DFT results

Within r2SCAN meta-GGA, a (21$\bar{3}$4) slab of Gd$_{3}$InO$_{6}$ (R$\bar{3}$) is found to have an ionization potential (IP) of 4.67 eV.
A (101) slab of itsiite (Ba$_{2}$CaSi$_{4}$B$_{2}$O$_{14}$) was studied in r2SCAN meta-GGA, where its ionization potential (IP) equals 4.77 eV.
The (010) surface of wolframite-type MgMoO4 (P2/c) was studied in r2SCAN meta-GGA, where its ionization potential (IP) equals 7.18 eV.
Within r²SCAN+rVV10, a (11$\bar{2}$0) slab of 27R-SiC is found to have an ionization potential (IP) of 5.62 eV. Experimentally, SiC (cubic, F-43m) has an ionisation energy of 7 eV (photoemission threshold).
A (100) slab of orthorhombic LaScO$_{3}$ was studied in r2SCAN meta-GGA, where its ionization potential (IP) equals 5.81 eV.
A (102) slab of AgCuI$_{2}$ (I$\bar{4}$2d) was studied in r²SCAN+rVV10, where its ionization potential (IP) equals 5.42 eV.
A (001) slab of MnTi$_{2}$S$_{6}$ (C2/m) was studied in r2SCAN meta-GGA, where its ionization potential (IP) equals 6.03 eV.
Within r2SCAN meta-GGA, a (010) slab of Bi$_{2}$O$_{2}$S (Pnnm) is found to have an ionization potential (IP) of 5.68 eV.
Within GGA-PBEsol, a (110) slab of cubic BAs is found to have an ionization potential (IP) of 5.10 eV.
A (110) slab of half-Heusler TiRhSb was studied in r2SCAN meta-GGA, where its ionization potential (IP) equals 4.34 eV.
Within r2SCAN meta-GGA, a (001) slab of AlSiP$_{3}$ (Pnma) is found to have an ionization potential (IP) of 5.33 eV.
The (001) surface of K2GeOS2 (C2/m) was studied in r2SCAN meta-GGA, where its ionization potential (IP) equals 5.93 eV.
A (01$\bar{1}$8) slab of RaSrNBr (R$\bar{3}$m) was studied in r²SCAN+rVV10, where its ionization potential (IP) equals 2.74 eV.
Within r²SCAN+rVV10, the (001) surface of stannite Cu2ZnSiTe4 (I-42m) is found to have an ionization potential (IP) of 4.68 eV.
Within r2SCAN meta-GGA, a (101) slab of strontianite (SrCO$_{3}$) (Pnma) is found to have an ionization potential (IP) of 5.53 eV.
The (010) surface plane of hübnerite (manganese(II) tungstate) was studied in r2SCAN meta-GGA, where its ionization potential (IP) equals 5.50 eV.
A (102) slab of CdIn$_{2}$GeN$_{4}$ (I$\bar{4}$2m) was studied in r²SCAN+rVV10, where its ionization potential (IP) equals 5.41 eV.
Within r²SCAN+rVV10, a (11$\bar{2}$0) slab of ordered CdTe$_{0.8}$Se$_{0.2}$ (R3m) is found to have an ionization potential (IP) of 5.59 eV.
Within r2SCAN meta-GGA, a (112) slab of ordered BeSe$_{0.5}$S$_{0.5}$ (P$\bar{4}$m2) is found to have an ionization potential (IP) of 6.44 eV.
A (100) slab of Ag$_{3}$Zr$_{2}$F$_{14}$ (C2/m) was studied in r2SCAN meta-GGA, where its ionization potential (IP) equals 8.13 eV.
A (110) slab of Y$_{3}$Ga$_{5}$O$_{12}$ (Ia$\bar{3}$d) was studied in r2SCAN meta-GGA, where its ionization potential (IP) equals 5.97 eV.
The (001) surface of SrBi6V4O20 (P-1) was studied in r2SCAN meta-GGA, where its ionization potential (IP) equals 5.67 eV.
A (100) slab of rock-salt SrO was studied in r²SCAN+rVV10, where its ionization potential (IP) equals 3.78 eV.
Within r2SCAN meta-GGA, the (100) surface of zircon-type YAsO4 (I41/amd) is found to have an ionization potential (IP) of 7.78 eV.